DFT results

r2SCAN run on Al3Ti (I4/mmm), Si on Ti's site, D022 structure finished: point-defect relaxation volume from a 256-site supercell calculation = 1.5 Å³, separation between the defect atom and its nearest Al neighbour = 2.72 Å, Bader charge on the Si point-defect atom = -1.26 e
rev-vdW-DF2//PBE0-D3(BJ) run on the gas-phase reaction Al(N(CH3)2)2(CH3O) → AlH(N(CH3)2)2 + HCHO (remark: not checked against measurements) finished: 298 K enthalpy of reaction = 194.4 kJ/mol